First-principles data

## SrAgSn in Imm2
r²SCAN results
average Bader charge of Sr: 1.37 e
average Bader charge of Ag: -0.63 e
average Bader charge of Sn: -0.74 e

## BeBrCl in No. 46
r2SCAN+rVV10 results
m$_{e}$*[100]: 0.51 mₑ
electron effective mass along the b axis: 0.56 mₑ
electron effective mass m$_{e}$* along the c direction: 0.68 mₑ

## BiS$_{6}$Sc$_{2}$Tl$_{3}$ in No. 12
r²SCAN results
Sc 3d PDOS per atom integrated over occupied states: 1.6
S 3p PDOS per atom integrated over occupied states: 4.8
occupied S 3p band centre relative to the VBM: -2.72 eV

## AlO$_{9}$Sr$_{3}$Ti$_{2}$ in No. 164
r²SCAN results
Im ε$_{inter}$ at ħω = 3 eV: 0.04
Im ε$_{inter}$ at ħω = 5 eV: 5.0

## C$_{9}$H$_{12}$O$_{8}$Zn in No. 2
r2SCAN+rVV10 results
CBM effective mass: 3.60 mₑ

## CeNd$_{2}$Rb$_{3}$Se$_{6}$ in No. 12
r2SCAN+rVV10 results
mean Bader atomic volume of rubidium: 28.7 Å³
mean Bader atomic volume of cerium: 21.6 Å³
mean Bader atomic volume of neodymium: 20.3 Å³
mean Bader atomic volume of selenium: 40.2 Å³

## Mn$_{5}$Rh$_{6}$Sn in No. 71
r²SCAN results
average Bader charge of Mn: 0.83 e
average Bader charge of Rh: -0.81 e
average Bader charge of Sn: 0.68 e

## CaIn$_{5}$La$_{6}$ in No. 71
r²SCAN results
electric field gradient V$_{zz}$ at Ca: 1.07 ×10²¹ V/m²
asymmetry parameter of the electric field gradient at Ca: 0.65
magnitude of C$_{Q}$(Ca): 1.05 MHz
frequency of the uppermost Ca NQR line: 0.215 MHz

## NaAuBr4 in P21/c
r²SCAN results
r²SCAN bandgap excluding SOC: 1.31 eV

## CsScTe$_{3}$Zn in No. 63
r2SCAN+rVV10 results
nearest-neighbour bond length d(Zn–Te): 2.62 Å
nearest-neighbour bond length d(Sc–Te): 2.95 Å
nearest-neighbour bond length d(Cs–Te): 3.81 Å

## C19H14N2 in P-1
HSE results
computed band gap: 3.41 eV

## Sr2RhAu3Ga4 in P-4m2
r²SCAN results
second-order elastic constant C$_{11}$: 107 GPa
second-order elastic constant C$_{12}$: 48.9 GPa
second-order elastic constant C$_{13}$: 78.9 GPa
second-order elastic constant C$_{33}$: 109 GPa
second-order elastic constant C$_{44}$: 38.4 GPa
second-order elastic constant C$_{66}$: 2.6 GPa

## Li2CeAlH8 in P-1
r²SCAN results
CBM effective mass: 21.00 mₑ

## C$_{24}$H$_{32}$CuN$_{4}$O$_{6}$ in No. 2
r2SCAN+rVV10 results
magnetic moment per atom: 0.01 μ_B/atom

## O$_{2}$S$_{2}$Sc$_{3}$ in No. 12
r²SCAN results
Sc 3d partial density of states at the Fermi level per eV per Sc atom: 0.78
O 2p partial density of states at the Fermi level per eV per O atom: 0.069
S 3p partial density of states at the Fermi level per eV per S atom: 0.060

## Ta2Nb5Ru in Pbam
r²SCAN results
Ta 5d PDOS per atom integrated over occupied states: 3.9
mean energy of the filled tantalum 5d states measured from the Fermi level: -1.96 eV
Nb 4d PDOS per atom integrated over occupied states: 4.2
mean energy of the filled niobium 4d states measured from the Fermi level: -1.84 eV
Ru 4d PDOS per atom integrated over occupied states: 7.2
mean energy of the filled ruthenium 4d states measured from the Fermi level: -2.80 eV

## BiK$_{3}$La$_{2}$Te$_{6}$ in No. 12
r2SCAN+rVV10 results
atomic volume: 37.8 Å3/atom

## Br$_{4}$LiY in No. 10
r2SCAN+rVV10 results
nearest-neighbour bond length d(Y–Br): 2.74 Å
nearest-neighbour bond length d(Li–Br): 2.75 Å

## Cu$_{3}$Pd$_{4}$Pt$_{2}$ in No. 12
r²SCAN results
atomic volume: 13.9 Å3/atom

## K2Ba2NpO6 in C2/m
r²SCAN results
magnetic moment per atom: 0.09 μ_B/atom

## F$_{6}$InPdRb in No. 5
r²SCAN results
distance to the convex hull: 105 meV atom⁻¹
cohesive energy E$_{c}$: 3.73 eV/atom
density ρ: 4.08 g/cm^3

## InLa$_{2}$Pd$_{4}$Zn$_{3}$ in No. 115
r²SCAN results
Im ε$_{inter}$ at ħω = 3 eV: 7.9
Im ε$_{inter}$ at ħω = 5 eV: 4.9

## Ge$_{2}$InPt$_{7}$ in No. 139
r²SCAN results
hyperbolic bandwidth: 0.00 eV
mean ε2 over 800–2500 nm (interband only, no Drude term): 43

## Au$_{3}$Ca$_{2}$Ga$_{2}$ in No. 12
r²SCAN results
worst-axis resistivity scaling figure of merit ρ$_{0}$ × λ: 29.0 ×10⁻¹⁶ Ω m²